Computed values

crystal	symmetry	system	method	remark	result	observed
monoclinic ordered Sc<sub>0.6</sub>In<sub>0.4</sub>N	C2/m	neutral N vacancy (VN) (next to 1 In and 5 Sc), 30-atom supercell, referenced to the pure elements	SCAN	doubtful: it includes the strain energy of another functional's geometry	E<sub>form</sub> 3.75 eV	-
tetragonal dimanganese antimonide	-	Sn-for-Sb substitution (SnSb), 1 out of 8	DFT-PBEsol	not the ground state; doubtful: two programs disagree under PBEsol	density of states within about 0.4 eV of the Fermi energy 1.122 states/eV per atom; spin polarisation near the Fermi level 2.07 %; net magnetic moment of the simulation cell (spin only) 38.18 Bohr magnetons	-
rhombohedral Bi<sub>2</sub>GeS<sub>2</sub>Te<sub>2</sub>	R3m	-	DFT-PBE	-	theoretical min. direct gap 0.770 eV	-
tetragonal ordered CsBr<sub>0.5</sub>Cl<sub>0.5</sub>	P4/mmm	-	PET-OMat-S (machine-learned potential)	-	atomic volume 39.9 Å³ per atom	-
rhombohedral Bi<sub>3</sub>Na<sub>4</sub>SbSe<sub>8</sub>	R-3m	-	revPBE+D3(BJ)	doubtful: it includes the strain energy of another functional's geometry	enthalpy of mixing ΔH<sub>mix</sub> from the Fd-3m end members NaBiSe<sub>2</sub> and NaSbSe<sub>2</sub> 0.699 meV/atom	-
AgCuBr2	R3m	-	DFT-PBE	without LO-TO splitting	maximum zone-center phonon frequency (no LO-TO splitting) 156 cm-1	-
chalcopyrite BeSiN2	I-42d	(110) surface, 5.8 Å film	DFT-PBE	-	average nearest-neighbour interatomic distance 1.680 Å; slab thickness d between the centres of the outermost atoms 4.429 Å; minimum interatomic distance 1.616 Å	-
hexagonal ordered Al<sub>0.75</sub>In<sub>0.25</sub>N	P6<sub>3</sub>mc	-	DFT-PBEsol	-	atomic volume 11.6 Å³ per atom	-
trigonal AlInN<sub>3</sub>Sc	P3m1	neutral N vacancy (VN) (next to 3 In and 3 Sc), 24-atom supercell, referenced to the pure elements	PET-OMat-S (machine-learned potential)	-	E<sub>form</sub> 2.37 eV	-
TiZrO4	P4/nbm	-	mBJ	-	m<sub>e</sub>* 4.09 m_e	-
AlCZr<sub>2</sub> MAX phase	P6<sub>3</sub>/mmc	(11-20) surface plane, 8.2-Å-thick slab	DFT-PBE	-	density of states within about 0.2 eV of the Fermi energy 0.715 states/eV per atom	-
rhombohedral vanadium trioxide	-	-	DFT-PBEsol	doubtful	density of states within about 0.2 eV of the Fermi energy 0.309 states/eV per atom; spin polarisation near the Fermi level 18.12 %	-
cubic ordered Zr<sub>0.25</sub>Ti<sub>0.75</sub>N	Pm-3m	Mo-for-Zr substitution (MoZr), 1 out of 4	PET-OMAD-S (machine-learned potential)	-	ΔE<sub>sub</sub> 2.88 eV	-
beta-copper(I) aluminate	-	(100) surface plane, 7.8-Å-thick slab	DFT-PBEsol	-	surface energy 1.00 J m-2	-
InPb4Te5	I4/mmm	-	DFT (r2SCAN)	doubtful: it includes the strain energy of another functional's geometry	enthalpy of formation -0.46 eV/atom	-
SnBiSbSe4	R3m	neutral Se-on-Sb antisite, 28-atom cell	rev-vdW-DF2	-	mean outward NN displacement Δr around the defect 0.065 Å; maximum atomic displacement in the host lattice 0.177 Å	-
rhombohedral CdPb<sub>3</sub>S<sub>4</sub>	R-3m	(11-20) surface plane, 4.2-Å-thick slab	DFT-PBE	-	surface energy 0.14 J m-2	-
monoclinic CGe<sub>3</sub>Si<sub>2</sub>Sn<sub>2</sub>	Pm	-	LAK	doubtful: it includes the strain energy of another functional's geometry	enthalpy of formation 0.29 eV/atom	-
tetragonal HfO<sub>8</sub>TiZr<sub>2</sub>	I-4	Fe-for-Ti substitution (FeTi), 1 out of 4	DFT-PBEsol	-	ΔE<sub>sub</sub> 7.32 eV	-
trigonal CGe<sub>3</sub>	P3m1	-	DFT-PBEsol	-	a-axis length 3.611 Å; c-axis lattice parameter 12.10 Å; ρ<sub>calc</sub> 5.586 g/cm3; average nearest-neighbour interatomic distance 2.145 Å; minimum interatomic distance 1.989 Å	-
nantokite (cuprous chloride)	-	(110) surface plane, 11.2-Å-thick slab	PET-OMat-S+D3(BJ) (machine-learned potential)	-	surface energy 0.10 J m-2	-
tetragonal barium tin tetrafluoride	-	two-dimensional crystal, 1 monolayer	PBE0@PBE	-	theoretical min. direct gap 6.347 eV	-
Zn4TeSe3	P-43m	neutral Te vacancy, 32-atom cell, from the pure elements	DFT-PBEsol	doubtful: it includes the strain energy of another functional's geometry	E<sub>form</sub> 3.32 eV	-
tetragonal FeMn	P4/mmm	(110) surface plane, 6.9-Å-thick slab	DFT-PBEsol	doubtful	average nearest-neighbour interatomic distance 2.318 Å; slab thickness d between the centres of the outermost atoms 5.023 Å; minimum interatomic distance 2.298 Å	-
rhombohedral B<sub>2</sub>NP	R3m	neutral B vacancy (VB) (next to 3 N and 1 P), 28-atom supercell, referenced to the pure elements	DFT-PBE	-	E<sub>form</sub> 0.61 eV	-
In4Ga2P3As3	Cm	-	DFT (r2SCAN)	-	m<sub>e</sub>* 0.05 m_e	-
tetragonal O<sub>6</sub>ReW	P4/mmm	neutral Re vacancy (VRe), calculated in a cell of 32 atoms	DFT (LDA)	-	mean outward NN displacement Δr around the defect 0.043 Å; maximum atomic displacement in the host lattice 0.181 Å	-
stishovite (silicon dioxide)	-	-	DFT-PBE	doubtful: it includes the strain energy of another functional's geometry	enthalpy of formation -2.61 eV/atom	formation enthalpy = -874.4 kJ/mol (stishovite, 298 K)
monoclinic Co<sub>2</sub>InLi<sub>3</sub>O<sub>6</sub>	C2/m	-	revPBE	-	enthalpy of formation -1.42 eV/atom	-
monoclinic HNaO<sub>4</sub>Te	P2<sub>1</sub>/c	Hg-for-Na substitution (HgNa), 1 out of 4	DFT-PBE	-	ΔE<sub>sub</sub> 3.57 eV	-
EuGe2-type calcium disilicide	P-3m1	(11-20) surface plane, 7.7-Å-thick slab	DFT (LDA)	doubtful: it includes the strain energy of another functional's geometry	surface energy 1.04 J m-2	-
trigonal Si<sub>5</sub>Sn	P3m1	(11-20) surface plane, H-terminated 4.0 Å slab	DFT (r2SCAN)	-	surface formation energy with respect to the bulk and H<sub>2</sub> molecules 0.110 J m-2	-